DFT results

Calculations on SiMe3(NHSiMe3) adsorbed on θ-TaN(0001), with a full layer of NH in the places of the next N (coverage 1.12 per nm², intact) with vdW-DF2 (remark: not checked against measurements; an idealized termination) yield an adsorption energy (negative if bound) of -0.68 eV.
Calculations on the recoil ejection of Br from the surface of rearranged form of amorphous InGaZnO4 with OH, then modified (OH replaced by Br: 1.7 per nm²) (kick along the outward normal to the Br atom, which has 1 Br-Ga bond to the surface and lies 0.85 Å below the highest atom, 1.16 nm² cell at 0 K) with r²SCAN molecular dynamics (remark: not checked against measurements; a learned potential made the glass) yield a recoil energy at the ejection threshold of 4.93 eV and a threshold recoil energy / frozen-atom removal energy of 1.23.
Calculations on an ordered alloy with gallium at a site fraction x = 1/16 on the carbon sublattice of C (space group Fd-3m, #227) (neutral C15Ga cell of symmetry F-43m) with DFT (r2SCAN) (remark: good to about 1 Å³) yield a volume change per Ga atom relative to the pure host of 12.1 Å³.
Calculations on an O atom (bonded to 1 In and 2 Ga; 3.85 Å from the defect) at an O vacancy (charge +2; the missing O was bonded to 1 Ga and 3 Zn; nearest metals Zn at 2.2 Å, Ga at 2.3 Å, Zn at 2.5 Å, Zn at 2.6 Å and Ga at 3.1 Å) in amorphous mixed oxide of indium, gallium and zinc in the atomic proportions 1:3:6 with HSE06 on r²SCAN geometries (remark: such values missed their lab check; a learned potential made the glass; includes a lasting rearrangement of the glass) yield a ¹⁷O quadrupole coupling C_Q (eQV_zz/h) of 5.10 MHz.
Calculations on the etch step (*Ge)(*Si)(*SiF)GeF + H(g) → (*Si)(*SiF)GeHF + *Ge• (H• breaking the Ge-Ge back bond) on Si0.5Ge0.5(100)(2×1) with two F per dimer (one on each atom) (at a site with one Ge that starts bonded to F at 1.75, Si at 2.40, Si at 2.47 and Ge at 2.43 Å, whose 2.43 Å bond breaks, 1.22 nm² cell) with HSE06-D3(BJ)//r²SCAN+rVV10 (remark: not checked against measurements; one random arrangement of the alloy) yield a product energy relative to the separated reactants of -0.97 eV and an energy change on forming the product from the separated reactants at the most favourable site identified of -1.05 eV.
With rev-vdW-DF2, we obtain for the band of the umbrella of CH3 bonded to Si (3 modes per cell) at the reacting site after the step SiMe3(NMe2) → SiMe3* + NMe2* on W(110)-(2×1)-O surface, 0.5 ML O in threefold hollows (1.1 nm² cell) (remark: not checked against measurements; the product may have lower forms) a surface-normal component of the infrared intensity per cell of 11 km/mol.
Calculations on the etch step (*Ge)(*Si)(*SiCl)SiCl + Cl2(g) → (*Si)(*SiCl)SiCl2 + *GeCl (Cl2 breaking the Si-Ge back bond; Ge in place of one of the site's Si neighbours) on Si(100)-(2×1), with one Cl on each dimer atom (1.18 nm² cell) with r²SCAN+rVV10 (remark: its k-points omit Γ, so the gap may be too wide) yield a computed gap between the highest occupied and lowest unoccupied levels of the thin slab before reaction, including surface states of 1.51 eV and a computed electronic band gap of the thin slab model at the end of the step, including surface states, with any evolved gas removed of 1.60 eV.
With DD-PBE0 on HSE06 geometries, we obtain for Cr on Ti's site in tetragonal SrTiO3 (space group I4/mcm) (charge +1, spin 1/2, about C1 symmetry, nucleus: Ti with 6 O at 1.83 to 2.09 Å, 3.94 Å from the atom with the most spin) (remark: some of the distortion may be the host's own) a ∫(ρ↑ − ρ↓) dV over the atom's Voronoi cell of 0.001 electrons.
Calculations on a tungsten atom occupying a hafnium lattice site in HfO2 (space group Pca2_1, #29) (charge -3, spin 1/2, about C1 symmetry, nucleus: O with 3 Hf at 2.03 to 2.15 Å, 3.11 Å from the atom with the most spin) with hybrid DFT (HSE06) (remark: the electron may be partly the host's own) yield a smallest-magnitude principal value of the ¹⁷O hyperfine tensor of -10.7 MHz, a ¹⁷O HFC principal value A_ii (second largest in magnitude) of -10.8 MHz, a ¹⁷O A-tensor eigenvalue of largest magnitude of -20.7 MHz and a core correction A_1c to the ¹⁷O Fermi-contact hyperfine coupling of 2.39 MHz.
Calculations on Mo(C6H6)2* → Mo(C6H6)* + C6H6* on Mo(110) precovered with 11.4 O atoms/nm² (1.75 nm² cell) with harmonic transition-state theory on RPBE//rev-vdW-DF2 (remark: includes a transfer of charge that depends on the cell, and is probably overstated; the layer has a lower arrangement that the search missed; the path may rise further; only an estimate, as no saddle converged) yield a log10(k_f/s⁻¹) at 200 °C of -0.5, a log10(k_f/s⁻¹) at 300 °C of 1.7 and a log10(k_f/s⁻¹) at 400 °C of 3.3.
With PBEsol + transition-state theory with r²SCAN vibrations, we obtain for paired Mo and Si vacancies in MoSi2 (space group I4/mmm, #139) (remark: the same calculation in r2SCAN missed its lab check on diffusion in compounds; a lower path may exist) a lg D of the migrating defect in the [001] direction (c axis), D in cm² s⁻¹, 300 °C of -40.5.
Calculations on an O atom (bonded to 3 In and 1 Ga; 3.02 Å from the defect) at an O vacancy holding one H (charge +1; as H on metal; the missing O was bonded to 3 In and 1 Ga; nearest metals In at 2.2 Å, In at 2.2 Å, In at 2.2 Å, Ga at 2.3 Å and Ga at 4.0 Å) in a-In-Ga-O (cation ratio In:Ga = 2:1) with DFT (r2SCAN) (remark: such values missed their lab check; a learned potential made the glass) yield a ¹⁷O quadrupole coupling C_Q (eQV_zz/h) of -2.04 MHz and an asymmetry parameter η of the electric field gradient tensor of 0.66.
Calculations on wz-Al0.75Sc0.25N:Zn,Zr with 4.17% Zn and 4.17% Zr as percentages of all cation sites (stress-free, one quasi-random Al32Sc12Zr2Zn2N48 cell, uniform polarization reversal through the layered hexagonal structure) with r²SCAN+rVV10 (remark: this method missed its lab check; real films switch at far lower fields) yield an intrinsic coercive field for forward switching, from the steepest slope of the energy path of 14.0 MV/cm and an intrinsic coercive field from max. dE/dP along the path, backward switching of 13.4 MV/cm.
Calculations on a shorted capacitor of polar (Pca21) Hf0.5Zr0.5O2 (001) between RuAl(110) electrodes (8 cation planes thick, ordered alloy, CsCl-type RuAl strained to fit the film, abrupt single-domain model, polarization counted from cubic fluorite, with 1/2 F added for each outermost cation at its top interface) with RPBE on r²SCAN+rVV10 geometries (remark: not checked against measurements) yield a ferroelectric modulation of the two-interface mean electron barrier (P↑ minus P↓) of 0.27 eV and an energy difference between polarization states (up minus down) of -0.29 J/m2.
Calculations on perovskite SrTiO3 with 4 Nd for Sr and 4 Al for Ti in 8 formula units (one quasi-random cell, stress-free, space group Cc) with r²SCAN+rVV10 (remark: not checked against measurements) yield an average Al bond length of 1.913 Å, a minimum first-shell bond length R_min of Al of 1.897 Å, an Al effective coordination number of 6, a maximum atomic displacement of Al relative to its ideal position of 0.01 Å and a maximum atomic displacement of O relative to its ideal position of 0.43 Å.
Calculations on an ordered monolayer of the carboxylic acid C9H18O2 (R-COOH → RCOO* + ½ H2, R = octyl) on bare Re(0001) substrate (3.81 molecules per nm², 1 per cell) with r²SCAN+rVV10 on rev-vdW-DF2 geometries (remark: this kind of calculation missed its lab check; such changes were mostly too negative) yield a ΔWF upon coating of -1.76 eV.